DFT results

crystal  system  method  remark  initial-state Zn 1s binding-energy shift (relative to its element's mean in the defect-free film) [eV]  initial-state Zn 1s binding-energy shift (relative to the same atom without the defect) [eV]
amorphous Ga-Zn mixed oxide with a molar Ga-to-Zn ratio of 1:5  Zn atom (bonded to 4 O; 3.24 Å from the defect) at interstitial H (charge -1; as a hydroxyl; nearest metals Zn at 2.3 Å, Zn at 2.4 Å, Zn at 2.6 Å, Ga at 2.6 Å and Zn at 2.6 Å)  DFT (r2SCAN)  not checked against measurements; a learned potential made the glass; metals trap two of the electrons, and in HSE06 such forms are almost never as stable as charge +1; includes a lasting rearrangement of the glass; without the cell's charged background, about 0.2 eV higher per unit of positive charge; with the core hole its sign may differ  -0.09  0.42
amorphous In-Ga-Zn oxide (In:Ga:Zn = 2:1:2)  Zn atom (bonded to 4 O; 3.55 Å from the defect) at an O vacancy (charge 0; the missing O was bonded to 3 In and 1 Zn; nearest metals In at 1.7 Å, Zn at 1.8 Å, In at 2.1 Å, In at 2.6 Å and Zn at 3.5 Å)  DFT (r2SCAN)  not checked against measurements; a learned potential made the glass; with the core hole its sign may differ  0.38  0.34
amorphous indium gallium zinc oxide with an atomic ratio of In:Ga:Zn = 5:1:6  Zn atom (bonded to 4 O; 3.81 Å from the defect) at interstitial H (charge -1; as a hydroxyl; nearest metals Zn at 2.3 Å, Zn at 2.6 Å, In at 2.7 Å, In at 2.9 Å and In at 2.9 Å)  DFT (r2SCAN)  not checked against measurements; a learned potential made the glass; it may ionize in a larger cell; metals trap two of the electrons, and in HSE06 such forms are almost never as stable as charge +1; includes a lasting rearrangement of the glass; without the cell's charged background, about 0.2 eV higher per unit of positive charge; with the core hole its sign may differ  0.20  0.29
amorphous In-Zn oxide (In:Zn = 1:2)  Zn atom (bonded to 3 O and 1 H; to 4 O without the defect; 1.83 Å from the defect) at an O vacancy holding one H (charge +1; as H on metal; the missing O was bonded to 4 Zn; nearest metals Zn at 1.9 Å, Zn at 1.9 Å, Zn at 2.4 Å, Zn at 3.1 Å and Zn at 3.2 Å)  DFT (r2SCAN)  not checked against measurements; a learned potential made the glass; without the cell's charged background, about 0.2 eV higher per unit of positive charge; with the core hole its sign may differ  0.67  0.71
amorphous In-Ga-Zn oxide (In:Ga:Zn = 2:1:3)  Zn atom (bonded to 4 O; to 5 O without the defect; 2.35 Å from the defect) at an O vacancy holding one H (charge -1; as H on metal; the missing O was bonded to 3 In and 1 Zn; nearest metals In at 2.0 Å, In at 2.1 Å, Zn at 2.4 Å, Zn at 3.2 Å and Zn at 3.2 Å)  DFT (r2SCAN)  not checked against measurements; a learned potential made the glass; it may ionize in a larger cell; metals trap two of the electrons, and in HSE06 such forms are almost never as stable as charge +1; includes a lasting rearrangement of the glass; without the cell's charged background, about 0.2 eV higher per unit of positive charge; with the core hole its sign may differ  0.02  0.11
amorphous In-Ga-Zn oxide (In:Ga:Zn = 3:1:2)  Zn atom (bonded to 4 O; 2.73 Å from the defect) at an O vacancy with one H 2.8 Å away (charge -1; as H on metal; the missing O was bonded to 1 In, 1 Ga and 2 Zn; the metals nearest to the vacant site are Ga at 1.5 Å, In at 1.8 Å, Zn at 2.7 Å, Zn at 2.9 Å and Zn at 3.0 Å)  DFT (r2SCAN)  not checked against measurements; a learned potential made the glass; it may ionize in a larger cell; metals trap two of the electrons, and in HSE06 such forms are almost never as stable as charge +1; without the cell's charged background, about 0.2 eV higher per unit of positive charge; with the core hole its sign may differ  0.18  0.02
amorphous In-Ga-Zn oxide (In:Ga:Zn = 1:3:6)  Zn atom (bonded to 4 O; 3.02 Å from the defect) at an O vacancy holding two H (charge 0; as two H on metals; the missing O was bonded to 2 Ga and 1 Zn; nearest metals Ga at 1.8 Å, Ga at 1.9 Å, Zn at 2.5 Å, Ga at 2.6 Å and Zn at 3.2 Å)  DFT (r2SCAN)  not checked against measurements; a learned potential made the glass; with the core hole its sign may differ  -0.29  -0.06
amorphous indium gallium zinc oxide with an atomic ratio of In:Ga:Zn = 10:1:1  Zn atom (bonded to 4 O; 3.76 Å from the defect) at an O vacancy holding one H (charge -1; as H on metal; the missing O was bonded to 4 In; nearest metals In at 2.0 Å, In at 2.4 Å, Zn at 2.6 Å, In at 2.8 Å and In at 2.8 Å)  DFT (r2SCAN)  not checked against measurements; a learned potential made the glass; it may ionize in a larger cell; metals trap two of the electrons, and in HSE06 such forms are almost never as stable as charge +1; includes a lasting rearrangement of the glass; without the cell's charged background, about 0.2 eV higher per unit of positive charge; with the core hole its sign may differ  -0.03  -0.03